Calculated properties

Compound  Case  Functional  Remark  Result
a-InGaZnO4 model prepared by cooling at 3 K/ps  O atom (bonded to 1 In, 1 Ga and 2 Zn; 2.73 Å from the defect) at an O vacancy holding two H (charge 0; as two H on metals; the missing O was bonded to 3 In and 1 Zn; nearest metals Zn at 1.9 Å, In at 2.2 Å, In at 2.2 Å, In at 2.3 Å and Ga at 3.1 Å)  r²SCAN  such values missed their lab check; a learned potential made the glass  C_Q (e²qQ/h) of ¹⁷O -3.02 MHz; η (EFG) 0.40
ZrO2:Mg (Pca2₁, 3.12% cation-site substitution, 1.56% of O sites vacant for charge balance)  (111) film, εxx = εyy = +2%, single SQS cell (Zr31MgO63)  r2SCAN+rVV10  -  average transverse effective charge Z*T of Mg 2.28 e; average transverse effective charge Z*T of Zr 5.34 e; average transverse effective charge Z*T of O -2.66 e
non-crystalline Ga-Zn oxide of metal composition Ga:Zn = 5:1  O atom (bonded to 2 Ga and 1 Zn at 1.84 to 1.98 Å), melt-quench model no. 1, without defects  HSE06 on r2SCAN geometries  such values missed their lab check; a learned potential made the glass  C_Q (e²qQ/h) of ¹⁷O 6.22 MHz
dried amorphous SiO2 with 1.4 × 10¹⁴ free OH/cm² and strained, exposed surface Si  reaction [C4H9S]* + MoO2Cl2 → Cl* + [C4H9S]MoO2Cl at a full inhibitor layer of butanethiol (bound by BuSH → C4H9S* + H*; 0.7 per nm²), slab cell with a surface area of 1.45 nm²  r2SCAN+rVV10  not checked against measurements; one patch of a glass that a learned potential made; the slab has a lower form  ΔE‡ relative to the separated reactants 0.31 eV; reaction barrier from the adsorbed state 1.04 eV; reaction energy to the adsorbed products, relative to the separated reactants -0.63 eV; overall reaction energy, separated reactants to separated products 0.18 eV